First-principles data

Calculations on the reaction O-H* + InMe3 → O-InMe2* + CH4 (first ligand exchange) on 2×1-reconstructed silicon (100) surface with each dimer capped by one OH and one H, every OH at the same end along the row (calculated in a cell of 1.18 square nanometers) with HSE06-D3(BJ)//r2SCAN+rVV10 with a CCSD(T) cluster correction (remark: not checked against measurements) yield an adsorption energy before reaction (negative if bound) of -0.97 eV, a reaction energy (from the separated reactants to the separated products) of -1.85 eV, a reaction energy (from the separated reactants to the adsorbed products, before desorption) of -2.03 eV and a desorption energy of the gaseous product of 0.17 eV.